Simulation summary

Fe6Ga4Si5Ge3 [Amm2] was studied in r²SCAN, where its formation energy per atom equals 0.0 eV/atom. AlCd2Ga6Pd6 [R-3, No. 148] was studied in MACE-MPA-0 (machine-learned potential), where its formation energy per atom equals -0.5 eV/atom. Within HSE, CMn2Zn [R-3m, No. 166] (remark: doubtful: it includes the strain energy of another functional's geometry) is found to have a formation energy per atom of 0.3 eV/atom. CuIn4Ni [P4/mmm, No. 123] was studied in PET-OMat-S (machine-learned potential), where its formation energy per atom equals -0.1 eV/atom. Within r²SCAN, Mo4Ni3RhTi8 [Pm-3m, No. 221] is found to have a formation energy per atom of -0.4 eV/atom. CeRuSn [C2/m, No. 12] was studied in PET-OMat-S (machine-learned potential), where its formation energy per atom equals -0.6 eV/atom. Within PBEsol+D3(BJ), MgCdZnO3 [P2/m] (remark: doubtful: it includes the strain energy of another functional's geometry) is found to have a formation energy per atom of -1.7 eV/atom. Within HSE, Al5Fe4Ir [P4/mmm, No. 123] (remark: doubtful: it includes the strain energy of another functional's geometry) is found to have a formation energy per atom of -0.2 eV/atom. ordered Al0.5In0.25Ga0.25N [Cm, No. 8] was studied in r²SCAN, where its formation energy per atom equals -1.0 eV/atom. AlGa2Ni [Cmcm, No. 63] was studied in GGA-PBEsol, where its formation energy per atom equals -0.3 eV/atom. Within HSE, Ga2S4Se [I4/m, No. 87] is found to have a formation energy per atom of -0.5 eV/atom. Within r²SCAN, Sc4Se3Si [I4/mmm, No. 139] is found to have a formation energy per atom of -1.6 eV/atom. PdTe2Zr6 [P-62m, No. 189] was studied in PET-MAD-S 1.6 (machine-learned potential), where its formation energy per atom equals -0.7 eV/atom. CoSe2Ti3Zr3 [P-62m, No. 189] was studied in r²SCAN, where its formation energy per atom equals -0.8 eV/atom. Within r²SCAN, Au2GaLaSn [P4/nmm, No. 129] is found to have a formation energy per atom of -0.7 eV/atom. CdHg4ZnS6 [Cm] was studied in PET-OMat-S (machine-learned potential), where its formation energy per atom equals -0.3 eV/atom. Within MACE-MPA-0 (machine-learned potential), Au2BaGaSi [P4/nmm, No. 129] is found to have a formation energy per atom of -0.5 eV/atom. Within MACE-MPA-0 (machine-learned potential), CoTaV [Ima2, No. 46] is found to have a formation energy per atom of -0.2 eV/atom. Within r2SCAN+D3(BJ), an atomically thin sheet of InSe3Y [P3m1, No. 156] (layer count 1) is found to have a formation energy per atom of -1.4 eV/atom. Cd2GaLiS4 [I-42m, No. 121] was studied in r²SCAN, where its formation energy per atom equals -1.0 eV/atom. lizardite-1T (H4Mg3O9Si2) was studied in r2SCAN+D3(BJ), where its formation energy per atom equals -2.5 eV/atom. Experimentally, H4Mg3O9Si2 (phase not stated) has a formation enthalpy of -1043.3 kcal/mol, or -2.5135 eV/atom (298 K). Within rVV10, Pt2SSe5Sn [Cm, No. 8] is found to have a formation energy per atom of -0.4 eV/atom. NiSn [P63/mmc] was studied in HSE (remark: doubtful: it includes the strain energy of another functional's geometry), where its formation energy per atom equals -0.3 eV/atom. As measured, NiSn (phase not stated) has a formation enthalpy of -62.7 kJ/mol (298 K). Within GGA-PBEsol, ordered KO3I0.5Br0.5 [R3m, No. 160] is found to have a formation energy per atom of -0.9 eV/atom. Ni10Si2SeS3 [Amm2] was studied in rev-vdW-DF2, where its formation energy per atom equals -0.5 eV/atom. Pb4Se5Sn [C2/m, No. 12] was studied in r2SCAN+rVV10, where its formation energy per atom equals -0.6 eV/atom. Within r²SCAN, InMgN3Si [Cc, No. 9] is found to have a formation energy per atom of -0.9 eV/atom. Within LDA, Cs3TlGa2O6 [C2/m] (remark: doubtful: it includes the strain energy of another functional's geometry) is found to have a formation energy per atom of -1.7 eV/atom. BiBrCa4Te2 [I4/mmm, No. 139] was studied in r2SCAN+D3(BJ)-ATM+SOC (remark: doubtful: it includes the strain energy of another functional's geometry), where its formation energy per atom equals -1.8 eV/atom. GaN2Y [P3121, No. 152] was studied in r²SCAN, where its formation energy per atom equals -1.2 eV/atom. Within LDA, MnAl2Ge [Cmcm] (remark: doubtful: it includes the strain energy of another functional's geometry) is found to have a formation energy per atom of -0.2 eV/atom. BaSrGeS4 [P21/m] was studied in SCAN+rVV10 (remark: doubtful: it includes the strain energy of another functional's geometry), where its formation energy per atom equals -1.7 eV/atom.